Simulation summary

Al(N(CH3)2)3 adsorbed on Al/Ni-terminated NiAl(110) precovered with 3.0 (Cp) per nm², lateral cell area: 1.64 nm² by optB88-vdW//rev-vdW-DF2 (remark: the same calculation in rev-vdW-DF2 missed its lab check on clean surfaces; it binds differently on the clean surface) => change in adsorption energy from the clean surface (positive if weaker) 1.62 eV
Si, Nᵢ–Sn_Si pair, overall spin moment 0 μB when the defect charge is +1, 1 μB when it is 0 by HSE06 (remark: from an extrapolated curve; such barriers missed their lab check, and real ones can be far lower) => classical capture barrier from the configuration-coordinate curves (electron capture at charge +1) 0.47 eV
monoclinic HfO₂, V_O–Ca_Hf pair, O site, CN = 3 (Hf), d_avg = 2.08 Å, M = 0 μB (q = 0), 1 μB (q = -1), metastable at q = -1 by r²SCAN (remark: the host also self-traps holes; such values missed their lab check) => emission width at 0 K (hole capture at charge -1) 0.52 eV
amorphous indium gallium zinc oxide with an atomic ratio of In:Ga:Zn = 1:3:2, O atom (bonded to 1 In, 1 Ga and 2 Zn; 3.92 Å from the defect) at an O vacancy holding two H (charge 0; as two H on metals; the missing O was bonded to 2 Ga and 2 Zn; nearest metals Zn at 1.9 Å, Ga at 2.0 Å, Ga at 2.1 Å, Zn at 2.4 Å and Zn at 3.4 Å) by r²SCAN (remark: not checked against measurements; a learned potential made the glass; with the core hole its sign may differ) => initial-state O 1s binding-energy shift (relative to its element's mean in the defect-free film) 0.02 eV, initial-state O 1s binding-energy shift (relative to the same atom without the defect) -0.04 eV
amorphous indium gallium zinc oxide with an atomic ratio of In:Ga:Zn = 10:1:1, O atom (bonded to 4 In; 2.80 Å from the defect) at an O vacancy holding two H (charge 0; as two H on metals; the missing O was bonded to 2 In and 1 Ga; nearest metals In at 1.8 Å, In at 2.1 Å, Ga at 2.9 Å, In at 3.2 Å and In at 3.5 Å) by r²SCAN (remark: not checked against measurements; a learned potential made the glass; with the core hole its sign may differ) => initial-state O 1s binding-energy shift (relative to its element's mean in the defect-free film) 0.31 eV, initial-state O 1s binding-energy shift (relative to the same atom without the defect) 0.06 eV
bare (100)-oriented ZrN surface, ordered monolayer of the carboxylic acid C5H10O2 (R-COOH → RCOO* + ½ H2, R = butyl), surface density 3.18 molecules per nm², 1 in each cell by rev-vdW-DF2 (remark: this kind of calculation missed its lab check) => monolayer thickness (from the uncoated surface's top atom to the molecules', not counting H) 4.4 Å
HfAl₂O₅ glass, reaction Al-O + HCl → Al-Cl + H-O of one molecule with one Al-O bond, single representative site, r(Al–O) = 1.85 Å, 4 O on the target Al, 3 Al on the leaving O, angles to the bond 119°/121°, before the molecule is introduced by r²SCAN+rVV10 (remark: a learned potential made the glass) => Bader charge of the attacked Al 2.49 e, Bader charge of the leaving O -1.68 e
clean Ge(100)-p(2×2) buckled-dimer surface after addition of 6.3 Br atoms per nm², recoil ejection of Br from the surface, outward normal impulse on an outermost bromine atom bound to 1 surface germanium atom, 1.28 nm² simulation cell at 0 K by r²SCAN molecular dynamics (remark: not checked against measurements) => outward kinetic energy left to the Br once it has escaped (estimated after a recoil of 3.941 eV) 0.21 eV, outward kinetic energy left to the Br once it has escaped (estimated after a recoil of 4.702 eV) 1.06 eV
the gas-phase protolysis SiF2(NH2)2 + NH3 → SiF(NH2)3 + HF by PW6B95-D3(BJ)//ωB97X-D3(BJ) (remark: the same calculation in ωB97M-V missed its lab check on activation energies; the saddle lies below the separated products) => activation enthalpy at 298 K (from separated reactants, singlet path) 79.4 kJ/mol
Hf(NMe2)4 adsorbed on fluorinated hexagonal La2O3(0001), with 15.0 F per nm², coverage 0.83 per nm², intact by HSE06-D3//r²SCAN+rVV10 (remark: not checked against measurements; one of several forms of this termination; the surface is metastable, as it has a lower form) => adsorption energy (negative if bound) -2.08 eV
clean (0001) face of Al₂O₃ in the alpha phase, Cl atom (in Cl5W; bonded to W, and to Al of the surface; Cl-W 2.53 Å, Cl-surface Al 2.29 Å) of reacted WCl6 (split into Cl5OW (with O from the slab, on Al) and Cl (on Al)), adsorbed at a surface density of 0.73 × 10¹⁴ per cm² by r²SCAN on r²SCAN+rVV10 geometries (remark: other products may be lower) => Bader charge of Cl (ground state) -0.68 e, Bader charge of Cl (with the core hole, counting its charge) 0.01 e, adsorbate's gain of Bader electrons with the core hole (which overstates the charge transfer) 0.16
SiO2 on the polar faces of 4H-SiC, added F atom (bonded to 1 C at 1.42 Å; 0.5 Å into the amorphous SiO2 from the interface at the C face (000-1) of 4H-SiC) at a C dangling bond (backed by three Si) with added F (charge 0; 0.2 Å into the 4H-SiC from the interface at the C face (000-1) of 4H-SiC) in a stack by PBEsol ΔSCF on HSE06 geometries (remark: atoms' shifts narrowly missed their lab check; one small model of the interface) => core-level F 1s binding energy (from the valence band maximum of 4H-SiC, calibrated to one measured line) 684.91 eV